Compound, Symmetry, Case, Method, Remark, Result, measured
FeCo2Ga intermetallic, Fm-3m, -1.6% (001) biaxial strain, mBEEF, -, density of electronic states g(E) within roughly 0.2 eV on either side of the Fermi level 0.299 states/eV per atom; mean Fermi speed 5.736 10⁵ m/s; spin polarization near EF 31.09 %; max. atomic spin moment ms 2.855 Bohr magnetons; strain energy 5.448 meV per atom; mean in-plane stress σ∥ (positive = tensile) -4.309 GPa, -
L12 Pt3Ga, Pm-3m, +6.75% shear strain between [110] and [001], HSE06 hybrid DFT, -, density of electronic states g(E) within roughly 0.2 eV on either side of the Fermi level 0.445 states/eV per atom; mean Fermi speed 5.402 10⁵ m/s, -
Hf2TiO, Cc, -, DFT (PBEsol), -, density of electronic states g(E) within roughly 0.2 eV on either side of the Fermi level 0.426 states/eV per atom; modulus of rigidity (Hill average) 68.86 GPa; isotropic Young's modulus in the Voigt–Reuss–Hill (VRH) scheme 180.4 GPa; Poisson's ratio (Hill) 0.310; aggregate compressional wave velocity VP 4.729 km s⁻¹; transverse acoustic velocity vT in polycrystalline form 2.483 km s⁻¹, -
Pt2CuZn intermetallic, Pmmm, -, TM, -, density of electronic states g(E) within roughly 0.2 eV on either side of the Fermi level 0.351 states/eV per atom; mean Fermi speed 7.232 10⁵ m/s; relative energy vs. the I4/mmm polymorph 7.48 meV per atom, -
B19 TiPt, Pmma, +2% biaxial strain in the (100) plane, DFT (PBEsol), -, density of electronic states g(E) within roughly 0.2 eV on either side of the Fermi level 1.102 states/eV per atom; mean Fermi speed 2.931 10⁵ m/s; strain energy 12.09 meV per atom; mean in-plane stress σ∥ (positive = tensile) 6.177 GPa, -
manganese ruthenium silicide (MnRu5Si4), P4/mmm, -, DFT (PBEsol), not the ground state, density of electronic states g(E) within roughly 0.2 eV on either side of the Fermi level 0.366 states/eV per atom; modulus of rigidity (Hill average) 116.2 GPa; isotropic Young's modulus in the Voigt–Reuss–Hill (VRH) scheme 304.1 GPa; elastic tensor component C11 492.3 GPa; elastic tensor component C12 155.6 GPa; elastic tensor component C13 156.7 GPa, -
B2 CuTi, Pm-3m, -, r2SCAN meta-GGA, -, density of electronic states g(E) within roughly 0.2 eV on either side of the Fermi level 0.554 states/eV per atom; mean Fermi speed 3.999 10⁵ m/s; spin polarization near EF -11.57 %; max. atomic spin moment ms 0.663 Bohr magnetons, -
calcium nickel silicide (CaNi3Si2), P6/mmm, +2% (10-10) biaxial strain, DFT (PBEsol), -, density of electronic states g(E) within roughly 0.2 eV on either side of the Fermi level 0.634 states/eV per atom; strain energy 9.269 meV per atom; mean in-plane stress σ∥ (positive = tensile) 5.279 GPa, -
Pt7Cu intermetallic, Fm-3m, +3% (001) biaxial strain, DFT-LDA, -, density of electronic states g(E) within roughly 0.2 eV on either side of the Fermi level 1.317 states/eV per atom, -
AgCu2AsTe3S, Cm, -, DFT (PBEsol), -, density of electronic states g(E) within roughly 0.2 eV on either side of the Fermi level 0.205 states/eV per atom, -
CdSiN2, R-3m, -, DFT (PBEsol), -, density of electronic states g(E) within roughly 0.2 eV on either side of the Fermi level 0.205 states/eV per atom; mean Fermi speed 2.505 10⁵ m/s, -
As2Ga2S3Te3, R3m, +1% (0001) biaxial strain, rev-vdW-DF2, "doubtful: the average over energy may be far from the value at the Fermi level itself, and can even change the other way", density of electronic states g(E) within roughly 0.2 eV on either side of the Fermi level 0.168 states/eV per atom, -
hafnium nickel silicide (HfNiSi2), Pmn21, -, DFT (PBEsol), -, density of electronic states g(E) within roughly 0.2 eV on either side of the Fermi level 0.282 states/eV per atom, -
BaPd2Cd intermetallic, Pmmn, keeping the BaPd2Ga lattice, TM, -, density of electronic states g(E) within roughly 0.2 eV on either side of the Fermi level 0.394 states/eV per atom, -
hafnium scandium antimonide (Hf3ScSb2), P-4m2, -, rSCAN, -, density of electronic states g(E) within roughly 0.2 eV on either side of the Fermi level 0.814 states/eV per atom, -
rubidium silver iodide (RbAg3I6), Cmmm, under an applied pressure of 6 GPa, HSE06 hybrid DFT, -, density of electronic states g(E) within roughly 0.2 eV on either side of the Fermi level 0.326 states/eV per atom, -
hafnium niobium molybdenum carbide (HfNb2MoC4), C2/m, +1.5% [001] uniaxial strain, r2SCAN meta-GGA, -, density of electronic states g(E) within roughly 0.2 eV on either side of the Fermi level 0.398 states/eV per atom; strain energy 2.845 meV per atom; σ_uniaxial (tensile > 0) 5.539 GPa, -
tantalum niobium vanadium carbide (Ta2Nb2VC5), R3m, +0.75% (0001) biaxial strain, DFT (PBEsol), -, density of electronic states g(E) within roughly 0.2 eV on either side of the Fermi level 0.382 states/eV per atom; mean in-plane stress σ∥ (positive = tensile) 4.325 GPa, -
hexagonal close-packed nickel, -, -, DFT (PBEsol), -, density of electronic states g(E) within roughly 0.2 eV on either side of the Fermi level 1.998 states/eV per atom; mean Fermi speed 2.137 10⁵ m/s; spin polarization near EF -83.10 %; max. atomic spin moment ms 0.631 Bohr magnetons, "Ni (fcc, Fm-3m): ordered moment = 0.6 μB (for Ni, 0 K, neutron diffraction)"
manganese aluminum germanide (MnAl6Ge2), P-62m, keeping the MnAl6Si2 lattice, r2SCAN+rVV10, -, density of electronic states g(E) within roughly 0.2 eV on either side of the Fermi level 0.268 states/eV per atom, -
V4Mo3Ru2, P-3m1, at 4 GPa, M06-SX, -, density of electronic states g(E) within roughly 0.2 eV on either side of the Fermi level 0.346 states/eV per atom, -
Sc3GeN, Pm-3m, under an applied pressure of 3 GPa, WC, -, density of electronic states g(E) within roughly 0.2 eV on either side of the Fermi level 0.572 states/eV per atom, -
hafnium indium telluride (Hf2InTe4), P2/m, +2% [010] uniaxial strain, r2SCAN meta-GGA, -, density of electronic states g(E) within roughly 0.2 eV on either side of the Fermi level 0.407 states/eV per atom; strain energy 2.644 meV per atom; σ_uniaxial (tensile > 0) 1.188 GPa, -
Ta2W3Ti2 intermetallic, R-3m, -, optB88-vdW, -, density of electronic states g(E) within roughly 0.2 eV on either side of the Fermi level 1.218 states/eV per atom, -
Ta5Mn intermetallic, Cmmm, -3% (001) biaxial strain, optB88-vdW, -, density of electronic states g(E) within roughly 0.2 eV on either side of the Fermi level 0.984 states/eV per atom, -
Ti5Cu4Al, P4/mmm, -, r2SCAN meta-GGA, -, density of electronic states g(E) within roughly 0.2 eV on either side of the Fermi level 1.174 states/eV per atom, -
RuFe3Zn4, P4/mmm, -, DFT-LDA, -, density of electronic states g(E) within roughly 0.2 eV on either side of the Fermi level 0.818 states/eV per atom; spin polarization near EF -49.49 %; max. atomic spin moment ms 2.216 Bohr magnetons, -
TiMn4Al, F-43m, -, DFT (PBEsol), -, density of electronic states g(E) within roughly 0.2 eV on either side of the Fermi level 1.280 states/eV per atom, -
TiCo intermetallic, Pm-3m, -3.6% [111] uniaxial strain, PBEsol+SOC, -, density of electronic states g(E) within roughly 0.2 eV on either side of the Fermi level 1.192 states/eV per atom; maximum on-site orbital magnetic moment (absolute value) 0.024 Bohr magnetons, -
BaCa2Sn, Cmcm, +1.6% biaxial strain in the (001) plane, r2SCAN+D3(BJ)-ATM+SOC, -, density of electronic states g(E) within roughly 0.2 eV on either side of the Fermi level 0.299 states/eV per atom; strain energy 2.514 meV per atom; mean in-plane stress σ∥ (positive = tensile) 0.490 GPa, -
ZnSnBi2 intermetallic, P4/mmm, -, MN15-L, doubtful, density of electronic states g(E) within roughly 0.2 eV on either side of the Fermi level 0.544 states/eV per atom; mean Fermi speed 9.098 10⁵ m/s, -
LuNiGa5 intermetallic, P4/mmm, "+4.5% (001) biaxial strain, out-of-plane dimension fixed", HSE06 hybrid DFT, -, density of electronic states g(E) within roughly 0.2 eV on either side of the Fermi level 0.352 states/eV per atom; strain energy 39.39 meV per atom; mean in-plane stress σ∥ (positive = tensile) 7.378 GPa, -